Computed values

crystal	method	remark	harmonic heat capacity (500 K) [J/(g K)]	harmonic heat capacity (600 K) [J/(g K)]
amorphous Si0.62Ca0.38O1.62	r2SCAN+rVV10	a learned potential made the glass	0.919	0.968